Relaxed structures from a DFT study of Sn on Si's site at the C core of the Lomer edge dislocation in SiC (F-43m)

They can include metastable forms and reference structures, such as a clean host or a free molecule. Learned potentials proposed many of the starting structures, and made any amorphous part.

The defect in the dipole's cell (C280Si279Sn), relaxed in r2SCAN:
560
Lattice="15.3561 -15.482 -1.5404 15.3562 15.482 1.5401 0 0 12.3218" pbc="T T T"
Si 15.352 -13.818 0
C 16.994 -12.721 0
C 13.983 -12.635 0
Si 15.758 -9.39 0
Si 18.833 -9.441 0
Si 12.752 -9.308 0
Si 9.732 -9.209 0
C 20.435 -8.353 0
C 14.288 -8.256 0
C 17.321 -8.3 0
C 8.188 -8.198 0
C 11.274 -8.208 0
Si 6.648 -5.163 0
Si 9.726 -5.163 0
Si 12.735 -5.072 0
Si 15.732 -4.987 0
Si 18.819 -4.949 0
Si 21.963 -4.883 -0.001
Si 25.12 -4.884 0
C 8.187 -4.178 0
C 5.177 -4.06 0
C 11.196 -4.06 0
C 14.164 -3.906 0
C 17.214 -3.86 0
C 20.336 -3.793 -0.001
C 26.749 -3.797 0
C 23.539 -3.698 -0.001
Si 7.038 -1.041 0
Si 9.336 -1.041 0
Si 4.178 -0.679 0
Si 12.195 -0.678 0
Si 1.127 -0.584 0
Si 15.244 -0.584 0
Si 18.341 -0.517 0
Si 28.728 -0.513 0.001
Si 21.512 -0.371 -0.006
Si 25.507 -0.419 -0.036
C 15.072 -14.904 1.539
Si 17.135 -11.628 1.541
Si 14.096 -11.55 1.545
C 18.768 -10.559 1.541
C 15.681 -10.48 1.543
Si 8.187 -7.185 1.54
Si 11.274 -7.187 1.541
Si 14.293 -7.191 1.542
Si 17.328 -7.19 1.541
Si 20.436 -7.204 1.541
Si 23.543 -7.21 1.54
C 6.64 -6.177 1.54
C 9.734 -6.178 1.54
C 12.779 -6.118 1.541
C 15.792 -6.078 1.541
C 18.869 -6.074 1.541
C 21.988 -6.038 1.54
Si 8.187 -3.175 1.54
Si 5.25 -3.018 1.54
Si 11.123 -3.018 1.54
Si 14.038 -2.822 1.54
Si 17.091 -2.76 1.54
Si 20.248 -2.67 1.54
Si 26.831 -2.672 1.54
Si 23.529 -2.545 1.54
C 6.77 -2.049 1.54
C 9.602 -2.05 1.54
C 3.929 -1.759 1.54
C 12.443 -1.759 1.54
C 15.46 -1.671 1.54
C 18.551 -1.612 1.54
C 28.524 -1.611 1.54
C 21.755 -1.48 1.54
C 25.302 -1.493 1.54
Si 6.24 1.434 1.54
Si 10.138 1.434 1.54
Si 3.063 1.597 1.54
Si 13.322 1.597 1.54
Si 16.407 1.662 1.54
Si 19.418 1.758 1.54
Si 27.735 1.789 1.54
Sn 24.952 1.986 1.54
Si 22.232 2.089 1.54
C 8.189 2.406 1.54
C 4.789 2.655 1.54
C 11.592 2.654 1.54
C 14.756 2.757 1.54
C 17.802 2.831 1.54
C 20.677 3.047 1.54
C 26.594 3.181 1.54
C 23.462 3.375 1.54
Si 6.624 5.944 1.54
Si 9.753 5.943 1.54
Si 12.902 6.038 1.54
Si 15.982 6.084 1.54
Si 18.991 6.163 1.54
Si 22 6.274 1.54
C 8.188 7.109 1.54
C 11.299 7.127 1.54
C 14.416 7.176 1.541
C 17.452 7.218 1.54
C 20.458 7.275 1.54
Si 18.995 10.41 1.54
Si 12.912 10.529 1.541
Si 15.999 10.493 1.541
C 14.515 11.621 1.541
C 17.566 11.575 1.54
C 12.711 -10.343 1.558
Si 15.315 -13.818 3.08
C 16.971 -12.723 3.08
C 13.918 -12.648 3.079
Si 15.755 -9.39 3.083
Si 18.832 -9.441 3.081
Si 12.752 -9.302 3.092
Si 9.73 -9.204 3.082
C 20.434 -8.353 3.081
C 14.288 -8.252 3.088
C 17.32 -8.301 3.082
C 8.187 -8.194 3.082
C 11.273 -8.204 3.083
Si 6.648 -5.162 3.08
Si 9.725 -5.162 3.08
Si 12.734 -5.072 3.081
Si 15.732 -4.987 3.082
Si 18.819 -4.949 3.081
Si 21.963 -4.883 3.081
Si 25.12 -4.884 3.081
C 8.187 -4.177 3.08
C 5.177 -4.059 3.081
C 11.196 -4.059 3.08
C 14.163 -3.906 3.081
C 17.214 -3.859 3.081
C 20.336 -3.793 3.081
C 26.749 -3.797 3.081
C 23.539 -3.698 3.081
Si 7.037 -1.041 3.081
Si 9.336 -1.041 3.08
Si 4.178 -0.679 3.081
Si 12.195 -0.678 3.08
Si 1.127 -0.584 3.081
Si 15.244 -0.584 3.081
Si 18.341 -0.517 3.081
Si 28.728 -0.513 3.08
Si 21.513 -0.371 3.086
Si 25.507 -0.419 3.116
C 5.898 0.376 3.08
C 10.476 0.376 3.08
C 2.802 0.515 3.08
C 13.572 0.514 3.08
C 16.655 0.576 3.081
C 19.741 0.672 3.08
C 27.327 0.686 3.077
C 22.68 1.054 3.104
Si 8.189 3.576 3.081
Si 4.912 3.761 3.081
Si 11.466 3.76 3.081
Si 14.605 3.85 3.081
Si 17.652 3.919 3.081
Si 20.603 4.102 3.082
Si 26.519 4.141 3.101
Si 23.536 4.297 3.087
C 6.599 4.782 3.081
C 9.778 4.782 3.081
C 12.969 4.92 3.081
C 16.063 4.992 3.081
C 19.048 5.109 3.081
C 22.004 5.279 3.09
C 25.079 5.269 3.083
Si 11.296 8.276 3.081
Si 14.406 8.287 3.081
Si 17.442 8.286 3.081
Si 20.457 8.296 3.081
C 9.742 9.444 3.081
C 12.864 9.404 3.081
C 15.942 9.399 3.081
C 18.951 9.364 3.081
Si 14.633 12.724 3.081
Si 17.689 12.66 3.081
C 16.266 13.811 3.08
C 24.275 0.939 3.244
C 15.066 -14.905 4.62
Si 14.074 -11.562 4.621
Si 17.124 -11.631 4.621
C 18.761 -10.561 4.621
C 15.666 -10.487 4.621
C 12.677 -10.372 4.621
Si 8.187 -7.182 4.622
Si 11.272 -7.184 4.622
Si 14.292 -7.189 4.625
Si 17.327 -7.19 4.622
Si 20.435 -7.205 4.621
Si 23.543 -7.21 4.621
C 6.639 -6.175 4.621
C 9.734 -6.175 4.622
C 12.779 -6.116 4.622
C 15.791 -6.077 4.623
C 18.868 -6.074 4.622
C 21.988 -6.038 4.621
Si 8.187 -3.175 4.621
Si 5.25 -3.017 4.621
Si 11.123 -3.017 4.62
Si 14.039 -2.821 4.621
Si 17.094 -2.758 4.621
Si 20.253 -2.67 4.623
Si 26.84 -2.685 4.63
Si 23.54 -2.55 4.626
C 6.771 -2.049 4.621
C 9.603 -2.049 4.621
C 3.929 -1.759 4.621
C 12.444 -1.759 4.621
C 15.462 -1.67 4.621
C 18.556 -1.612 4.621
C 28.528 -1.613 4.62
C 21.765 -1.486 4.624
C 25.327 -1.52 4.644
Si 6.234 1.434 4.621
Si 10.139 1.434 4.621
Si 3.049 1.597 4.621
Si 13.325 1.597 4.621
Si 16.413 1.662 4.621
Si 19.43 1.759 4.621
Si 27.649 1.761 4.62
Si 22.24 2.086 4.629
C 8.187 2.407 4.621
C 4.781 2.655 4.621
C 11.594 2.654 4.621
C 14.759 2.756 4.621
C 17.809 2.83 4.621
C 26.378 3.044 4.615
C 20.691 3.051 4.624
C 23.538 3.317 4.621
Si 6.623 5.944 4.621
Si 9.753 5.943 4.621
Si 12.902 6.038 4.621
Si 15.982 6.084 4.621
Si 18.99 6.164 4.621
Si 21.996 6.281 4.625
C 8.188 7.109 4.621
C 11.299 7.127 4.621
C 14.416 7.176 4.621
C 17.451 7.218 4.621
C 20.455 7.279 4.624
Si 18.995 10.41 4.621
Si 12.911 10.529 4.62
Si 15.998 10.493 4.621
C 14.515 11.621 4.62
C 17.566 11.576 4.621
Si 24.818 2.069 4.66
Si 15.313 -13.82 6.161
C 13.916 -12.651 6.161
C 16.968 -12.725 6.161
Si 15.748 -9.395 6.161
Si 18.828 -9.443 6.161
Si 12.737 -9.318 6.161
Si 9.728 -9.207 6.161
C 20.432 -8.355 6.161
C 14.277 -8.262 6.161
C 17.315 -8.303 6.161
C 8.186 -8.194 6.161
C 11.27 -8.206 6.161
Si 6.648 -5.161 6.161
Si 9.725 -5.16 6.161
Si 12.735 -5.069 6.161
Si 15.734 -4.984 6.161
Si 18.82 -4.948 6.162
Si 21.964 -4.884 6.162
Si 25.123 -4.887 6.162
C 8.186 -4.176 6.161
C 5.177 -4.059 6.161
C 11.196 -4.058 6.161
C 14.164 -3.905 6.161
C 17.216 -3.858 6.161
C 20.338 -3.793 6.162
C 26.755 -3.805 6.166
C 23.542 -3.701 6.164
Si 7.037 -1.04 6.161
Si 9.336 -1.04 6.161
Si 4.176 -0.678 6.161
Si 12.197 -0.678 6.161
Si 1.124 -0.583 6.161
Si 15.249 -0.583 6.161
Si 18.354 -0.516 6.161
Si 28.732 -0.516 6.161
Si 21.549 -0.367 6.162
Si 25.539 -0.373 6.168
C 5.896 0.376 6.161
C 10.477 0.376 6.161
C 2.798 0.515 6.161
C 13.575 0.514 6.161
C 16.663 0.576 6.161
C 19.759 0.673 6.161
C 27.326 0.672 6.161
C 22.725 1.065 6.166
C 24.364 1.062 6.188
Si 8.187 3.575 6.161
Si 4.907 3.76 6.161
Si 11.467 3.759 6.161
Si 14.606 3.849 6.161
Si 17.655 3.918 6.161
Si 20.604 4.102 6.163
Si 26.476 4.101 6.16
Si 23.541 4.288 6.16
C 6.596 4.782 6.161
C 9.778 4.781 6.161
C 12.97 4.919 6.161
C 16.065 4.992 6.161
C 19.05 5.109 6.162
C 22.01 5.271 6.162
C 25.072 5.27 6.161
Si 11.296 8.275 6.161
Si 14.406 8.287 6.161
Si 17.442 8.287 6.161
Si 20.456 8.298 6.162
C 9.742 9.443 6.161
C 12.865 9.403 6.161
C 15.942 9.4 6.161
C 18.95 9.366 6.162
Si 14.635 12.723 6.161
Si 17.69 12.66 6.161
C 16.267 13.811 6.161
C 15.066 -14.905 7.702
Si 14.074 -11.562 7.701
Si 17.124 -11.631 7.701
C 18.761 -10.561 7.701
C 15.666 -10.487 7.701
C 12.677 -10.372 7.701
Si 8.187 -7.182 7.701
Si 11.272 -7.184 7.7
Si 14.292 -7.189 7.697
Si 17.327 -7.191 7.7
Si 20.435 -7.206 7.701
Si 23.543 -7.212 7.701
C 6.639 -6.176 7.701
C 9.734 -6.175 7.701
C 12.779 -6.116 7.7
C 15.791 -6.077 7.699
C 18.868 -6.075 7.701
C 21.988 -6.04 7.701
Si 8.187 -3.175 7.702
Si 5.25 -3.017 7.702
Si 11.124 -3.017 7.702
Si 14.04 -2.821 7.701
Si 17.096 -2.757 7.701
Si 20.256 -2.668 7.701
Si 26.836 -2.676 7.701
Si 23.543 -2.544 7.701
C 6.771 -2.049 7.702
C 9.603 -2.049 7.702
C 3.929 -1.759 7.702
C 12.445 -1.759 7.701
C 15.464 -1.67 7.701
C 18.559 -1.611 7.701
C 28.528 -1.613 7.701
C 21.771 -1.484 7.701
C 25.32 -1.492 7.701
Si 6.233 1.434 7.701
Si 10.14 1.433 7.701
Si 3.047 1.597 7.701
Si 13.327 1.596 7.701
Si 16.416 1.661 7.701
Si 19.438 1.758 7.701
Si 27.648 1.759 7.701
Si 22.254 2.086 7.701
Si 24.832 2.085 7.701
C 8.187 2.408 7.701
C 4.779 2.655 7.701
C 11.594 2.654 7.701
C 14.761 2.756 7.701
C 17.814 2.829 7.701
C 20.699 3.048 7.701
C 26.386 3.049 7.701
C 23.543 3.324 7.701
Si 6.622 5.944 7.701
Si 9.753 5.943 7.701
Si 12.903 6.037 7.701
Si 15.983 6.084 7.701
Si 18.991 6.164 7.701
Si 22 6.276 7.701
C 8.187 7.108 7.701
C 11.299 7.126 7.701
C 14.417 7.175 7.701
C 17.452 7.218 7.701
C 20.458 7.276 7.701
Si 18.994 10.412 7.702
Si 12.915 10.525 7.704
Si 15.999 10.493 7.701
C 14.516 11.621 7.701
C 17.565 11.576 7.702
Si 15.315 -13.818 9.242
C 16.971 -12.723 9.242
C 13.918 -12.648 9.243
Si 15.755 -9.391 9.238
Si 18.832 -9.442 9.241
Si 12.752 -9.302 9.23
Si 9.73 -9.204 9.24
C 20.434 -8.354 9.241
C 14.288 -8.252 9.234
C 17.32 -8.301 9.24
C 8.187 -8.194 9.24
C 11.273 -8.204 9.239
Si 6.648 -5.162 9.242
Si 9.725 -5.162 9.242
Si 12.735 -5.071 9.241
Si 15.733 -4.987 9.24
Si 18.82 -4.949 9.24
Si 21.964 -4.884 9.24
Si 25.123 -4.887 9.24
C 8.187 -4.177 9.242
C 5.178 -4.059 9.242
C 11.197 -4.059 9.242
C 14.164 -3.906 9.241
C 17.215 -3.859 9.241
C 20.338 -3.794 9.24
C 26.755 -3.805 9.236
C 23.542 -3.701 9.239
Si 7.037 -1.04 9.242
Si 9.337 -1.04 9.242
Si 4.176 -0.678 9.242
Si 12.197 -0.678 9.242
Si 1.124 -0.583 9.242
Si 15.249 -0.583 9.242
Si 18.354 -0.516 9.242
Si 28.732 -0.516 9.241
Si 21.549 -0.367 9.24
Si 25.539 -0.373 9.234
C 5.896 0.376 9.242
C 10.477 0.376 9.242
C 2.798 0.515 9.242
C 13.575 0.514 9.242
C 16.663 0.576 9.242
C 19.759 0.673 9.242
C 27.326 0.672 9.242
C 22.725 1.065 9.237
C 24.364 1.062 9.214
Si 8.187 3.575 9.241
Si 4.907 3.76 9.241
Si 11.467 3.759 9.241
Si 14.606 3.849 9.241
Si 17.655 3.918 9.241
Si 20.604 4.102 9.24
Si 26.476 4.1 9.242
Si 23.541 4.288 9.242
C 6.596 4.782 9.241
C 9.778 4.781 9.241
C 12.97 4.92 9.241
C 16.065 4.992 9.241
C 19.05 5.11 9.241
C 22.01 5.271 9.241
C 25.072 5.27 9.242
Si 11.297 8.273 9.241
Si 14.408 8.284 9.241
Si 17.443 8.286 9.241
Si 20.456 8.298 9.24
C 9.743 9.44 9.241
C 12.868 9.399 9.241
C 15.942 9.399 9.241
C 18.951 9.366 9.241
Si 14.635 12.722 9.241
Si 17.689 12.661 9.242
C 16.266 13.812 9.242
Si 24.818 2.069 10.742
C 15.072 -14.904 10.783
Si 17.135 -11.628 10.781
Si 14.096 -11.55 10.776
C 18.768 -10.559 10.781
C 15.681 -10.48 10.779
C 12.711 -10.343 10.763
Si 8.187 -7.185 10.782
Si 11.274 -7.187 10.781
Si 14.293 -7.191 10.779
Si 17.328 -7.19 10.781
Si 20.436 -7.205 10.781
Si 23.544 -7.21 10.781
C 6.64 -6.178 10.782
C 9.735 -6.178 10.782
C 12.78 -6.118 10.781
C 15.792 -6.079 10.781
C 18.869 -6.074 10.781
C 21.988 -6.038 10.781
Si 8.187 -3.175 10.782
Si 5.25 -3.018 10.782
Si 11.124 -3.018 10.782
Si 14.039 -2.822 10.781
Si 17.094 -2.759 10.781
Si 20.252 -2.671 10.779
Si 26.84 -2.685 10.772
Si 23.54 -2.55 10.777
C 6.771 -2.049 10.782
C 9.603 -2.05 10.782
C 3.929 -1.759 10.782
C 12.444 -1.759 10.782
C 15.462 -1.671 10.782
C 18.555 -1.612 10.781
C 28.528 -1.613 10.782
C 21.765 -1.486 10.779
C 25.327 -1.52 10.758
Si 6.235 1.434 10.782
Si 10.139 1.434 10.782
Si 3.049 1.597 10.782
Si 13.325 1.597 10.782
Si 16.413 1.662 10.782
Si 19.43 1.759 10.781
Si 27.649 1.761 10.782
Si 22.24 2.086 10.773
C 8.187 2.408 10.782
C 4.781 2.655 10.782
C 11.594 2.654 10.782
C 14.759 2.757 10.782
C 17.809 2.83 10.782
C 26.378 3.044 10.787
C 20.691 3.051 10.778
C 23.538 3.317 10.781
Si 6.623 5.944 10.782
Si 9.753 5.943 10.782
Si 12.903 6.037 10.782
Si 15.982 6.084 10.782
Si 18.991 6.164 10.781
Si 21.996 6.281 10.777
C 8.188 7.108 10.782
C 11.299 7.126 10.782
C 14.417 7.175 10.782
C 17.452 7.218 10.781
C 20.455 7.279 10.779
Si 18.995 10.41 10.782
Si 12.915 10.525 10.779
Si 16 10.492 10.782
C 14.516 11.62 10.782
C 17.566 11.576 10.782
C 24.275 0.939 12.159
C 5.898 0.376 12.322
C 10.476 0.376 12.322
C 2.802 0.515 12.322
C 13.572 0.514 12.322
C 16.655 0.576 12.322
C 19.74 0.672 12.322
C 27.328 0.686 12.326
C 22.679 1.054 12.298
Si 8.189 3.576 12.322
Si 4.912 3.761 12.322
Si 11.467 3.76 12.322
Si 14.605 3.849 12.322
Si 17.652 3.919 12.322
Si 20.603 4.102 12.32
Si 26.519 4.141 12.301
Si 23.536 4.297 12.316
C 6.599 4.782 12.322
C 9.778 4.781 12.322
C 12.969 4.92 12.322
C 16.063 4.992 12.322
C 19.048 5.109 12.321
C 22.004 5.279 12.313
C 25.079 5.269 12.319
Si 11.297 8.275 12.322
Si 14.406 8.286 12.322
Si 17.443 8.286 12.322
Si 20.457 8.296 12.322
C 9.743 9.443 12.322
C 12.865 9.403 12.322
C 15.942 9.399 12.322
C 18.952 9.364 12.322
Si 14.636 12.723 12.322
Si 17.69 12.66 12.322
C 16.267 13.811 12.322
